First-principles data

At the DFT-r2SCAN level, Ta3NbW (space group I4mm) shows a formation energy from the elements of 0.0 eV atom⁻¹.
According to DFT-r2SCAN, hexagonal close-packed Os has a formation energy from the elements of 0.0 eV atom⁻¹.
According to DFT-r2SCAN, La9In3C2 (space group P-3m1) has a formation energy from the elements of -0.5 eV atom⁻¹.
According to DFT-r2SCAN, NaY2Te3 (space group Immm) has a formation energy from the elements of -1.6 eV atom⁻¹.
At the DFT-r2SCAN level, TcFe₆Ge (technetium iron germanide) (space group No. 65) shows a formation energy from the elements of 0.1 eV atom⁻¹.
According to r2SCAN+rVV10, Sc₄Bi₃Te (scandium bismuth telluride) (space group No. 25) has a formation energy from the elements of -1.0 eV atom⁻¹.
At the DFT-r2SCAN level, Ca₂AgGa₃ intermetallic (space group No. 8) shows a formation energy from the elements of -0.5 eV atom⁻¹.
At the r2SCAN+D4 level, Y₂Te₅ (yttrium telluride) (space group No. 63) shows a formation energy from the elements of -1.2 eV atom⁻¹.
At the DFT-r2SCAN level, DyNi₄As₂ (dysprosium nickel arsenide) (space group No. 136) shows a formation energy from the elements of -0.7 eV atom⁻¹.
According to DFT-r2SCAN, La₄Ti₂SnO₁₂ (lanthanum titanium tin oxide) (space group No. 148) has a formation energy from the elements of -3.4 eV atom⁻¹.
According to r2SCAN+U, LiNi3AlO5 (space group C2/m) has a formation energy from the elements of -1.9 eV atom⁻¹.
At the DFT-r2SCAN level, Ti₂AlGe₃ (titanium aluminum germanide) (space group No. 59) shows a formation energy from the elements of -0.4 eV atom⁻¹.
At the r2SCAN+rVV10 level, monoclinic SiP₂O₇ shows a formation energy from the elements of -2.6 eV atom⁻¹.
According to DFT-r2SCAN, Cu3Zn2Al (space group Cmmm) has a formation energy from the elements of -0.2 eV atom⁻¹.
At the r2SCAN+rVV10 level, Sc5SiTe4 (space group I4/m) shows a formation energy from the elements of -1.3 eV atom⁻¹.
According to DFT-r2SCAN, B1 Ba1 K1 O8 P2 (space group No. 9) has a formation energy from the elements of -2.7 eV atom⁻¹.
At the DFT-r2SCAN level, O6 Pb2 Sb1 Sc1 (space group No. 15) shows a formation energy from the elements of -2.1 eV atom⁻¹.
At the r2SCAN+U level, Li₃Cu₂W₄O₁₆ (lithium copper tungsten oxide) (space group No. 1) shows a formation energy from the elements of -2.0 eV atom⁻¹.
According to DFT-r2SCAN, SrCu₂O₂ (strontium copper oxide) (space group No. 141) has a formation energy from the elements of -1.5 eV atom⁻¹.
According to DFT-HSE06, Sr3V2O8 (space group Cmce) has a formation energy from the elements of -2.8 eV atom⁻¹.
At the DFT-r2SCAN level, B6 Cd1 Hf1 O18 Sr6 (space group No. 148) shows a formation energy from the elements of -3.0 eV atom⁻¹.
According to DFT-PBEsol, L21 Cu₂ZrIn has a formation energy from the elements of -0.3 eV atom⁻¹.
According to DFT-r2SCAN, SrScO(BO3) (space group Pnma) has a formation energy from the elements of -3.3 eV atom⁻¹.
At the r2SCAN+U level, Co₄InO₈ (cobalt indium oxide) (space group No. 216) shows a formation energy from the elements of -1.2 eV atom⁻¹.
According to r2SCAN+rVV10, CdIn2GeN4 (space group I-42m) has a formation energy from the elements of -0.1 eV atom⁻¹.
According to DFT-r2SCAN, Sc2Cu3Al5 (space group Cmc21) has a formation energy from the elements of -0.4 eV atom⁻¹.
At the r2SCANh level, CsYO₂ (cesium yttrium oxide) (space group No. 194) shows a formation energy from the elements of -2.9 eV atom⁻¹.
According to r2SCAN0, pyrochlore Y₂Hf₂O₇ (space group No. 227) has a formation energy from the elements of -3.9 eV atom⁻¹.
According to DFT-r2SCAN, Ge1 Sb2 Ti4 (space group No. 140) has a formation energy from the elements of -0.6 eV atom⁻¹.
At the r2SCAN+D4 level, Ta₈Al intermetallic (space group No. 148) shows a formation energy from the elements of 0.0 eV atom⁻¹.
At the DFT-r2SCAN level, PrIrSb (space group Pnma) shows a formation energy from the elements of -1.0 eV atom⁻¹.
At the DFT-r2SCAN level, Zr₅Sn₃Se (zirconium tin selenide) (space group No. 193) shows a formation energy from the elements of -0.9 eV atom⁻¹.